Calculated properties

With AMSET without the carriers' screening of phonons (r2SCAN's bands fitted to HSE06's, with spin-orbit coupling), we obtain for In1 P3 Sr3 in Pnma, #62 a mobility of holes at 600 K by AMSET of 7 cm²/(V s), a peak power factor with holes at 600 K by AMSET of 2.9 μW/(cm K²), a Seebeck coefficient with 10¹⁹ holes per cm³ at 600 K by AMSET of 362 μV/K, a peak figure of merit with holes at 600 K for an assumed lattice of 0.16, a mobility of holes at 600 K by AMSET along the second-best axis of 5 cm²/(V s) and a rate at which polar phonons scatter holes in the pure crystal at 600 K of 254.7 per ps.

Calculations on Cu3 P1 S1 Se3 in Cm, #8 with r²SCAN yield a volume of 20 Å³/atom.

Calculations on Be2 La2 O5 in C2/c, #15 with r2SCAN, from the elastic constants yield a longitudinal sound speed of a polycrystal of 6.58 km/s, a shear sound speed of a polycrystal of 3.68 km/s and a Debye temperature from the elastic constants of 537 K.

With r²SCAN, we obtain for Pt1 Sb1 Se1 in P2$_{1}$3, #198 a formation energy of -0.5 eV/atom.